Simulation summary

When the (11-20) surface of LuCo3B2 [P6/mmm] (ending in half a plane of Co over LuCoB2) is calculated with r2SCAN, the directionally averaged tensile surface stress is -2.6 N/m.
We ran r2SCAN with HSE06 band edges on a hydrogen interstitial in Zn4Se3S [P-43m, #215] and found that its transition level (+1/−1) above Ev is 1.80 eV and its transition level (+1/−1) below Ec is 0.78 eV.
We ran r2SCAN+rVV10 with HSE06 band edges on a substitutional tantalum impurity at the hafnium site in hafnium disulfide [P63/mmc, #194] (under the most favorable growth conditions for the defect) (remark: further charges may be stable) and found that its formation energy with the Fermi level at midgap is 0.30 eV.
We ran r2SCAN+rVV10 on Ca2SeBr2 [P-3m1] and found that its single-layer thickness (outermost atoms, center to center) is 6.56 Å, its layer strain upon isolation from the bulk is -0.2 %, its interlayer spacing in the crystal is 9.66 Å and its shortest interlayer contact is 3.96 Å.
When SnGe2I6 [C2/m, #12] is calculated with r2SCAN+rVV10, the average volume per atom is 37.5 Å³/atom.
We ran r2SCAN+rVV10 on SnSiS3 (1 1 0) [P21/c, #14] (outermost layer S (out of 3 S), subsurface S, S (out of SnS), Si, Si, S, Sn (out of SnS), 2 S (out of 3 S) and Sn) and found that its directionally averaged tensile surface stress is 0.1 N/m.
We ran r2SCAN+rVV10 on Ru2Te3Se [Pm, #6] and found that its average volume per atom is 23.1 Å³/atom.
When Zr on La's site in BaLaAuTeSe2 [Cmcm] is calculated with HSE06 (remark: further charges may be stable), the donor level (+1/0) above Ev is 1.20 eV and the donor level (+1/0) below Ec is 0.56 eV.